Calculated properties

wurtzite AlN(0001) capacitor with short-circuited Nb(111) electrodes, 8 cation layers thick, bcc Nb strained to match the film, abrupt interfaces, single domain
functional: r²SCAN+rVV10
remark: not checked against measurements
average out-of-plane polar off-centering of cations relative to anions in the bulk: 0.59 Å

reactant complex of the gas-phase addition Mo((CH3)3CN)2Cl2 + H2O → Mo((CH3)3CNH)((CH3)3CN)(OH)Cl2, S = 0
functional: ωB97X-D3(BJ)
entropy change from the isolated reactants at 298 K and 1 bar: -145.9 J/(mol K)
total Hirshfeld charge of the reactant 1 fragment: -0.15 e

gaseous TiF2(NMe2)2, name: bis(dimethylamido)difluorotitanium
functional: G0W0@ωB97X-D3(BJ)//ωB97X-D3(BJ)
remark: not checked against measurements
ionisation energy of occupied level 19, counted from the highest, degenerate levels grouped: 27.6 eV
ionisation energy of occupied level 20, counted from the highest, degenerate levels grouped: 34.6 eV

Si diffusion along the Σ5 (001) twist grain boundary in fcc Al
functional: r2SCAN
remark: this method missed its lab check
migration barrier of the Si_Al–V_Al complex in the [310] direction: 0.42 eV
migration barrier of the Si_Al–V_Al complex in the [1̄30] direction: 0.36 eV
migration energy of the Si interstitial or interstitialcy along [310]: 0.55 eV
migration energy of the Si interstitial or interstitialcy along [1̄30]: 0.57 eV